According to DFT-HSE06, the Cl_S defect in freestanding single-layer 2H-WS2 at +4% biaxial strain (remark: a carrier spreads over the cell; such sites, shapes and spins missed their lab check) has a total spin moment, charge state 0 of 1 μB, a shortest Cl–W interatomic distance at charge 0 of 2.50 Å and a Bader charge of the Cl atom in charge state 0 of -0.55 e.